Calculated properties

With DFT (r2SCAN), we obtain for MnIrO4 [Cmmm] an area-averaged γ of the equilibrium crystal shape (ECS) of 1.51 J m-2, a fraction of the Wulff shape covered by the predominant {hkl} family of 38 %, an equilibrium crystal shape (ECS) flatness of 1.5, an elongation of the equilibrium morphology of 1.091, a sphericity of the Wulff shape of 0.89 and a 5 nm particle formation energy of -1.316 eV/atom.
With DFT (r2SCAN), we obtain for LiHfGe [I4/mmm] an area-averaged γ of the equilibrium crystal shape (ECS) of 1.14 J m-2, a fraction of the Wulff shape covered by the predominant {hkl} family of 40.7 %, an equilibrium crystal shape (ECS) flatness of 1.11, an elongation of the equilibrium morphology of 1, a sphericity of the Wulff shape of 0.89 and a 5 nm particle formation energy of -0.403 eV/atom.